DFT results

## Hf3Ni4Si2 in P31m, neutral v(Hf), supercell size: 27 atoms, reference: pure elements
SCAN results
remark: doubtful: it includes the strain energy of another functional's geometry
formation enthalpy: 3.84 eV

## Ba3Zn4Si4 in Immm, neutral Zn vacancy (3-fold site), 33-atom cell, from the pure elements
r²SCAN results
formation enthalpy: 1.32 eV

## IrZnIn2 in P63/mmc, neutral Ne(i), supercell size: 32 atoms, reference: pure elements
r²SCAN+SOC results
remark: doubtful: it includes the strain energy of another functional's geometry
formation enthalpy: 2.44 eV

## In5AlP6 in C2, neutral v(In) (site 2 of 3), supercell size: 36 atoms, reference: pure elements
r²SCAN+D4 results
formation enthalpy: 5.04 eV

## In2GaPAs2 in Pm, neutral v(P) (next to 3 Ga and 1 In), supercell size: 24 atoms, reference: pure elements
r²SCAN results
formation enthalpy: 2.82 eV

## V10Si6C in P-31m, neutral C(Si), supercell size: 34 atoms, reference: pure elements
r²SCAN results
formation enthalpy: 2.05 eV

## NbRhPtZn in I-4m2, neutral Rh(Zn), supercell size: 32 atoms, reference: pure elements
GGA-PBEsol results
formation enthalpy: -0.28 eV

## PbSn2S2Se in P21, neutral Pb(Se), supercell size: 24 atoms, reference: pure elements
rev-vdW-DF2 results
remark: doubtful: it includes the strain energy of another functional's geometry
formation enthalpy: 2.92 eV

## Sc4GeO8 in C2/m, neutral v(O) (next to 2 Ge and 1 Sc), supercell size: 26 atoms, reference: pure elements
HSE results
formation enthalpy: 4.46 eV

## Pt5S4Se3Te3 in P3m1, neutral Te-on-S antisite (site 3 of 4), 45-atom cell, from the pure elements
r²SCAN+D3(BJ) results
formation enthalpy: -0.14 eV

## filled skutterudite BaFe4Sb12, neutral v(Sb), supercell size: 34 atoms, reference: pure elements
TM results
remark: doubtful: it includes the strain energy of another functional's geometry
formation enthalpy: 3.09 eV

## Ru5Rh7 in P2/m, neutral v(Rh) (next to 10 Rh and 2 Ru), Ru-rich environment, 24 atoms per supercell
vdW-DF results
remark: doubtful: it includes the strain energy of another functional's geometry
formation enthalpy: 1.44 eV

## LaRh6Se8 in R-3, neutral v(Se) (3-fold site), supercell size: 30 atoms, reference: pure elements
HSE results
remark: doubtful: it includes the strain energy of another functional's geometry
formation enthalpy: 2.46 eV

## Ti2Pt3Pd3 in P63/mmc, neutral Ti(Pd), supercell size: 48 atoms, reference: pure elements
r²SCAN+D3(BJ) results
formation enthalpy: 0.26 eV

## wurtzite cadmium telluride, neutral Cd(Te), Te-rich environment, 36 atoms per supercell
GGA-PBEsol results
remark: doubtful
formation enthalpy: 3.82 eV

## CsGeBrI2 in P1, neutral Br interstitial, 30-atom cell, from the pure elements
GGA-PBEsol results
remark: doubtful
formation enthalpy: 0.02 eV

## CuHgF5 in P-1, neutral v(F) (next to 2 Cu), supercell size: 28 atoms, reference: pure elements
HSE results
remark: doubtful: it includes the strain energy of another functional's geometry
formation enthalpy: 1.50 eV

## ZnBr2 (zinc bromide), neutral Zn(Br) in a sheet, Zn-rich environment, 36 atoms per supercell
r²SCAN+D3(BJ)-ATM results
remark: doubtful: it includes the strain energy of another functional's geometry
formation enthalpy: 2.13 eV

## ordered ZnS0.625Se0.375 in R3m, neutral v(Zn) (site 8 of 8), supercell size: 48 atoms, reference: pure elements
HSE results
remark: doubtful: it includes the strain energy of another functional's geometry
formation enthalpy: 5.09 eV

## Au2Ni3Sn2 in R-3m, neutral Au(i), supercell size: 28 atoms, reference: pure elements
GGA-PBEsol results
formation enthalpy: 1.19 eV

## CaLa2Cu4Si4 in Immm, neutral v(Cu) (4-fold site), supercell size: 33 atoms, reference: pure elements
N12 results
remark: doubtful: it includes the strain energy of another functional's geometry
formation enthalpy: 2.10 eV

## Hf2InN in P63/mmc, neutral Hf-on-In antisite, 32-atom cell, from the pure elements
PET-OMAD-S (machine-learned potential) results
formation enthalpy: 0.54 eV

## Al3B2As5 in R3m, neutral v(B) (site 1 of 2), supercell size: 70 atoms, reference: pure elements
r²SCAN results
remark: doubtful: the cells may differ in a second way, such as a distortion that only some of them made, so their differences needn't come from the stated change
formation enthalpy: 1.20 eV

## ordered KNaS0.5Se0.5 in P4mm, neutral K(i), supercell size: 24 atoms, reference: pure elements
HSE results
remark: doubtful: it includes the strain energy of another functional's geometry
formation enthalpy: 2.45 eV